Calculated properties

[PET-OMat-S (machine-learned potential)] tin germanide Sn3Ge2 [P4/mbm] (remark: without LO-TO splitting): maximum zone-center phonon frequency (no LO-TO splitting) = 119 cm⁻¹
[DFT (PBEsol)] GeSi3C3Sn [R3m], +1% uniaxial strain along [1-100]: mean density of states in a window of roughly ±0.2 eV centred on EF = 0.137 states/eV per atom, total energy per atom referenced to zero strain = 1.030 meV/atom, uniaxial stress (tension positive) = 2.377 GPa
[DFT (PBEsol)] SiMoN2 [P4/mmm] (remark: without LO-TO splitting): maximum zone-center phonon frequency (no LO-TO splitting) = 474 cm⁻¹
[optB88-vdW] Nb5Ti3N8 [P2/m], -3% uniaxial strain along [010], other dimensions held (remark: doubtful: the average over energy may be far from the value at the Fermi level itself, and can even change the other way): mean density of states in a window of roughly ±0.4 eV centred on EF = 0.435 states/eV per atom
[HSE06+D3(BJ)] SnGeSe4, sheet: IP = 6.35 eV
[hybrid DFT (HSE06)] Ga4TeSeS2 [P3m1]: computed Eg^dir = 0.867 eV
[DFT (PBEsol)] AuSbSe2 [R3m]: formation energy from the elements = -0.07 eV per atom
[DFT (PBEsol)] intermetallic TaW2 [I4/mmm]: mean density of states in a window of roughly ±0.2 eV centred on EF = 0.366 states/eV per atom, average Fermi velocity = 8.158 10⁵ m/s
[DFT (r2SCAN)] scandium indium gallium oxide Sc2InGaO6 [R3], (0001) biaxial strain, ε = +1.5%: electron effective mass = 0.43 m_e
[DFT (PBEsol)] GeTiCSn [Pmm2]: D_calc = 5.525 g/cm^3, mean nearest-neighbour (NN) spacing = 2.199 Å, length of lattice vector a = 3.389 Å, b-axis length = 3.445 Å, c-axis lattice parameter = 6.468 Å, ⟨d⟩ from the Ti site to its 2 NNs = 2.006 Å
[SevenNet-0 (machine-learned potential)] TiZrO4 [R-3m]: atomic volume = 10.4 Å^3/atom
[DFT (PBEsol)] indium gallium selenide InGaSe2, two-dimensional crystal, uniaxial strain εxx = -1%, x ∥ shortest lattice vector (remark: without LO-TO splitting): maximum zone-center phonon frequency (no LO-TO splitting) = 269 cm⁻¹
[DFT (r2SCAN)] SnSi4Ge5 [I-4], +1.6% [001] uniaxial strain: mh* (harmonic average over directions) = 0.137 m_e, total energy per atom referenced to zero strain = 1.896 meV/atom, uniaxial stress (tension positive) = 1.776 GPa
[PET-OMat-S (machine-learned potential)] intermetallic Fe2CoNi [P4/mmm], +0.5% [001] uniaxial strain: total energy per atom referenced to zero strain = 0.102 meV/atom, uniaxial stress (tension positive) = 0.559 GPa
[SevenNet-0+D3(BJ) (machine-learned potential)] Mo2Se3Te [P3m1], +2.4% (0001) biaxial strain, out-of-plane dimension fixed: total energy per atom referenced to zero strain = 15.24 meV/atom, average in-plane stress (σxx + σyy)/2 (tensile > 0) = 4.537 GPa
[DFT (PBEsol)] MnSnTi2O6 [R3] (remark: doubtful): electron effective mass = 2.41 m_e